Ti6CO2 in Pnnm, neutral C interstitial, 36-atom cell, from the pure elements by SevenNet-0 (machine-learned potential) (remark: doubtful: a label or description may not fit the structure that was computed) → ΔEf -1.93 eV
Hf₄Nb₂TiC₇ in Imm2, orthorhombic by r2SCAN → electronic density of states near the Fermi level (within about 0.4 eV) 0.232 states/eV per atom
Ga₄NP₂As in Cm, monoclinic by HSE06 → computed largest eigenvalue gap in the neighborhood of the Fermi level 0.407 eV, computed HOMO-LUMO energy gap ΔEHL 0.407 eV
Rb₄SSe in P4/mmm, tetragonal by HSE06 → ΔHf -1.12 eV atom⁻¹
Y2Zn5Si in P21/m, Cu substituting for Zn (3-fold site), 1 in 20 by HSE06 → electronic density of states near the Fermi level (within about 0.4 eV) 0.311 states/eV per atom
Pt₃PdTe₈ in C2/m, monoclinic, P incorporated on the Te sublattice (site 1 of 3), 1 in every 24 substituted by HSE06 (remark: doubtful: the cells may differ in a second way, such as a distortion that only some of them made, so their differences needn't come from the stated change) → electronic density of states near the Fermi level (within about 0.4 eV) 0.247 states/eV per atom
Hf₃Zr₂S₉Se in P3m1, trigonal, neutral S monovacancy (site 8 of 9), 45-atom supercell by r2SCAN+rVV10 (remark: doubtful) → total spin magnetic moment of the cell 0.000 Bohr magnetons, maximum spin magnetic moment on a single atom 0.000 Bohr magnetons
V5O12 in P1, neutral Li interstitial, 34-atom cell by r2SCAN+rVV10 → total spin magnetic moment of the cell 3 Bohr magnetons, maximum spin magnetic moment on a single atom 0.725 Bohr magnetons
CdAt₂ in R3̄m, rhombohedral, atomically thin sheet, layer number N = 1 by rVV10 → computed energy band gap 1.73 eV
Ba₄Sr₂Ca₃ (100) in C2/m, monoclinic, d_slab = 9.4 Å by optB88-vdW (remark: doubtful: it includes the strain energy of another functional's geometry) → surface energy 0.43 J/m2
Al₃GaS₄Se₂ in Cm, monoclinic by PET-OMat-S (machine-learned potential) → B0 27 GPa
Ta₂Mo in P3̄m1, trigonal, neutral antisite Ta on the Mo sublattice, 36-atom supercell by r2SCAN → electronic density of states near the Fermi level (within about 0.4 eV) 0.959 states/eV per atom
Li₂PdZnO₄ in P2/m, monoclinic by PBEsol → computed energy band gap 0.27 eV
phi-AgIn₂ by HSE06 → computed energy band gap 0.00 eV [expt.: band gap 0 eV (C16, a metal, no gap)]
Hf₂Ge in I4/mcm, tetragonal, Cr incorporated on the Ge sublattice, 1 in every 8 substituted by HSE06 → electronic density of states near the Fermi level (within about 0.4 eV) 0.386 states/eV per atom, spin polarisation of the electronic states near the Fermi level 6.63 %, total spin magnetic moment of the cell 5.497 Bohr magnetons, maximum spin magnetic moment on a single atom 3.595 Bohr magnetons
MoNi2Si3 in R3m, (11-20) surface, 3.7 Å film by r2SCAN → nearest-neighbor distance averaged over all atoms 2.258 Å, vertical distance between the film's topmost and bottommost nuclei 2.402 Å, minimum distance between any two atoms 2.207 Å
VSn₂S₆ in R3̄, rhombohedral, atomically thin sheet, layer number N = 1 by BEEF-vdW (remark: doubtful) → work function Φ 6.52 eV
BaScAuTe₃ in P2₁/m, monoclinic by r2SCAN → cell volume per atom 31.4 A^3/atom
Ta₄Al₅ in I4/mmm, tetragonal, Sn incorporated on the Al sublattice (next to 8 Al and 4 Ta), 1 in every 15 substituted by HSE06 → energy of substitution 1.28 eV
MgAgPdZn in Pmmm by HSE06 (remark: doubtful: it relaxed to a cell whose proportions differ from the given one's by over 8%) → computed energy band gap 0.00 eV
IrCoNi₂Al₄ in R3̄m, rhombohedral, Pd incorporated on the Ir sublattice, 1 in every 4 substituted by HSEsol → electronic density of states near the Fermi level (within about 0.4 eV) 0.215 states/eV per atom, spin polarisation of the electronic states near the Fermi level 10.66 %, total spin magnetic moment of the cell 9.407 Bohr magnetons, maximum spin magnetic moment on a single atom 1.535 Bohr magnetons
LaY₅Sb₆ (010) in C2/m, monoclinic, d_slab = 13.1 Å by r2SCAN → electronic density of states near the Fermi level (within about 0.2 eV) 0.223 states/eV per atom
Mo2IrCo in P4/mmm by r2SCAN → electronic density of states near the Fermi level (within about 0.4 eV) 0.710 states/eV per atom
HfTiSnS₆, neutral antisite Ti on the Hf sublattice in a sheet, 36-atom simulation cell, with respect to the elemental phases by r2SCAN (remark: doubtful: it includes the strain energy of another functional's geometry) → ΔEf 0.96 eV
Co₂ZnSn₄ in R3̄m, rhombohedral by HSE06 → computed energy band gap 0.00 eV
PdZrMoSe₆ in Cm, monoclinic, neutral interstitial B, 27-atom supercell by HSE06 → electronic density of states near the Fermi level (within about 0.4 eV) 0.211 states/eV per atom
HgZn₄S₃Se₂ (100) in Imm2, orthorhombic, d_slab = 7.9 Å by HSE06 → ionization potential (IP) 6.27 eV
Zn2SeTe in I-42d, (110) surface, 6.2 Å film by SOGGA → ionization potential (IP) 5.39 eV
Y₂Sc₃InN₆ in Pmmm, orthorhombic by BLYP → computed largest eigenvalue gap in the neighborhood of the Fermi level 0.557 eV, computed HOMO-LUMO energy gap ΔEHL 0.557 eV
SrAgCu₂Sb₂ in P3̄m1, trigonal by HISS → computed energy band gap 0.00 eV
Cs₂AgCoI₅Cl in Cm, monoclinic by r2SCAN (remark: doubtful) → directionally averaged hole effective mass (harmonic mean) 2.005 m0
ZrTiNbN₃ in I4mm, tetragonal by PET-OMat-S (machine-learned potential) (remark: without LO-TO splitting) → ω_max(Γ) 607 cm-1